DFT results

Task: estimate the r2SCAN result for an O atom (bonded to 3 Ga; 3.01 Å from the defect) at interstitial H (charge -1; as H on metal; nearest metals Zn at 1.7 Å, Ga at 1.9 Å, Ga at 2.5 Å, Ga at 2.8 Å and Zn at 3.1 Å) in amorphous phase of In-Ga-Zn-O with 1:2:1 cation stoichiometry (remark: such values missed their lab check; a learned potential made the glass; usually not the lowest form at this charge; includes a lasting rearrangement of the glass).
Answer: quadrupole coupling C_Q of ¹⁷O 5.83 MHz and field-gradient asymmetry η 0.21

Q: What does LAK on r2SCAN geometries give for an O atom (bonded to 1 In, 1 Ga and 1 Zn; 2.62 Å from the defect) at interstitial H (charge +1; as a hydroxyl; nearest metals In at 2.6 Å, In at 2.7 Å, Ga at 3.0 Å, Ga at 3.0 Å and Zn at 3.4 Å) in amorphous InGaZnO₄ (remark: such values missed their lab check; a learned potential made the glass)?
A: The quadrupole coupling C_Q of ¹⁷O is 4.71 MHz.

Q: What does LAK on r2SCAN geometries give for an O atom (bonded to 1 In, 1 Ga and 2 Zn; 3.44 Å from the defect) at an O vacancy (charge +2; the missing O was bonded to 2 Ga and 1 Zn; nearest metals Zn at 2.6 Å, Ga at 3.0 Å, Zn at 3.1 Å, Ga at 3.1 Å and In at 3.1 Å) in amorphous phase of In-Ga-Zn-O with 1:1:4 cation stoichiometry (remark: such values missed their lab check; a learned potential made the glass; includes a lasting rearrangement of the glass)?
A: The quadrupole coupling C_Q of ¹⁷O is 3.48 MHz.

Task: estimate the r2SCAN result for an O atom (neighbours Ga at 1.87 Å (which has 4 O), In at 2.13 Å (4 O), In at 2.16 Å (5 O); 2.76 Å from the defect) at an O vacancy (charge 0; the missing O was bonded to 1 In, 1 Ga and 2 Zn; nearest metals Ga at 1.7 Å, Zn at 1.9 Å, Zn at 2.0 Å, In at 2.9 Å and Ga at 3.2 Å) in amorphous phase of In-Ga-Zn-O with 4:2:3 cation stoichiometry (remark: such values missed their lab check; a learned potential made the glass; the sign means little, as η is near 1).
Answer: quadrupole coupling C_Q of ¹⁷O 4.48 MHz and field-gradient asymmetry η 1